At the DFT-r2SCAN level, a neutral N vacancy in ε-Ti2N (P42/mnm) (N-rich) shows a ΔEf without atomic relaxation of 4.74 eV and a change in total magnetic moment of 0.0 Bohr magnetons. At the r²SCAN+rVV10 level, a neutral Te vacancy in BaInAlTe4 (P4/nbm) (Te-rich) shows a ΔEf without atomic relaxation of 3.15 eV and a change in total magnetic moment of 0.0 Bohr magnetons. According to DFT-r2SCAN, a neutral Ge-site vacancy (V(Ge)) in B20 RuGe (P2₁3, cubic) (Ge-rich) (remark: ends as Ru on Ge's site beside a vacancy of Ru) has a ΔEf without atomic relaxation of 2.85 eV and a change in total magnetic moment of 2 Bohr magnetons. According to DFT-r2SCAN, a neutral Hf vacancy in HfTi3N4 (Pm-3m) (Hf-rich) has a ΔEf without atomic relaxation of 4.42 eV and a change in total magnetic moment of 0.0 Bohr magnetons. At the DFT-r2SCAN level, a neutral O-site vacancy (V(O)) in Ag₆SiO₈Se (I4₁/amd, tetragonal) (site 16h at 0 0.06 0.43, O-rich) shows a ΔEf without atomic relaxation of 1.38 eV and a change in total magnetic moment of 0.0 Bohr magnetons. According to DFT-r2SCAN, a neutral Nd-site vacancy (V(Nd)) in Zn₁₁Nd (I4₁/amd, tetragonal) (Nd-rich) has a ΔEf without atomic relaxation of 3.50 eV. According to DFT-r2SCAN, a neutral Y-site vacancy (V(Y)) in RuY₃ (Pnma, orthorhombic) (site 8d at 0.17 0.07 0.67, Y-rich) has a ΔEf without atomic relaxation of 2.82 eV. According to DFT-r2SCAN, a neutral Nb vacancy in Nb3WIr4 (Pmmm) (site 1a at 0 0 0, Nb-rich) has a ΔEf without atomic relaxation of 3.47 eV and a change in total magnetic moment of 0.0 Bohr magnetons. According to DFT-r2SCAN, a neutral Ca vacancy in Sr4CaO5 (I4/m) (Ca-rich) has a ΔEf without atomic relaxation of 9.95 eV. At the DFT-r2SCAN level, a neutral Tm-site vacancy (V(Tm)) in Ni₂TmP₂ (I4/mmm, tetragonal) (Tm-rich) shows a ΔEf without atomic relaxation of 3.76 eV and a change in total magnetic moment excluding 4f moments of 0.0 Bohr magnetons. At the DFT-r2SCAN level, a neutral Pt vacancy in L12 ZrPt3 (Pm-3m) (Pt-rich) shows a ΔEf without atomic relaxation of 2.34 eV and a change in total magnetic moment of 0.0 Bohr magnetons. According to DFT-r2SCAN, a neutral N-site vacancy (V(N)) in GaCa₆N₅ (P6₃/mcm, hexagonal) (site 6g at 0.7 0 0.25, N-rich) has a ΔEf without atomic relaxation of 2.14 eV. According to DFT-r2SCAN, a neutral O-site vacancy (V(O)) in RuBaO₄ (P2₁/c, monoclinic) (site 4e at 0.4 0.23 0.13, O-rich) has a ΔEf without atomic relaxation of 2.95 eV and a change in total magnetic moment of 0.0 Bohr magnetons. According to r²SCAN+rVV10, a neutral Sb-site vacancy (V(Sb)) in Ba₅Sb₄ (Cmce, orthorhombic) (site 8f at 0 0.11 0.61, Sb-rich) has a ΔEf without atomic relaxation of 2.63 eV. At the DFT-r2SCAN level, a neutral O vacancy in MgAlON (Pca21) (O-rich) shows a ΔEf without atomic relaxation of 6.98 eV and a change in total magnetic moment of 0.0 Bohr magnetons. According to DFT-r2SCAN, a neutral Al-site vacancy (V(Al)) in AlNb₂C MAX phase (Al-rich) has a ΔEf without atomic relaxation of 3.38 eV and a change in total magnetic moment of 0.0 Bohr magnetons. At the DFT-r2SCAN level, a neutral S vacancy in InS (Pnnm) (S-rich) shows a ΔEf without atomic relaxation of 3.10 eV and a change in total magnetic moment of 0.0 Bohr magnetons. According to DFT-r2SCAN, a neutral Sr-site vacancy (V(Sr)) in Sn₂Au₂Sr (P4/nmm, tetragonal) (Sr-rich) has a ΔEf without atomic relaxation of 3.63 eV. At the DFT-r2SCAN level, a neutral vanadium-site vacancy (v(V)) in vanadium monoselenide (P6₃/mmc, hexagonal) (V-rich) shows a ΔEf without atomic relaxation of 1.69 eV. At the r²SCAN+U level, a neutral O-site vacancy (V(O)) in RhNiSr₃O₆ (R3̄c, rhombohedral) (O-rich) shows a ΔEf without atomic relaxation of 4.00 eV and a change in total magnetic moment of 2 Bohr magnetons. According to DFT-r2SCAN, a neutral Cu vacancy in PtCu3 (Pm-3m) (Cu-rich) has a ΔEf without atomic relaxation of 1.42 eV and a change in total magnetic moment of 0.0 Bohr magnetons. According to r²SCAN+rVV10, a neutral Ba-site vacancy (V(Ba)) in Cd₂BaP₂ (P3̄m1, trigonal) (Ba-rich) has a ΔEf without atomic relaxation of 5.18 eV and a change in total magnetic moment of 0.0 Bohr magnetons. At the DFT-r2SCAN level, a neutral Ta-site vacancy (V(Ta)) in strontium pyrotantalate (Cmcm, orthorhombic) (site 4c at 0 0.16 0.25, Ta-rich) shows a ΔEf without atomic relaxation of 20.33 eV and a change in total magnetic moment of 1 Bohr magnetons. According to r²SCAN+rVV10, a neutral As-site vacancy (V(As)) in In₂AsP (P4̄m2, tetragonal) (As-rich) has a ΔEf without atomic relaxation of 3.03 eV and a change in total magnetic moment of 0.9 Bohr magnetons.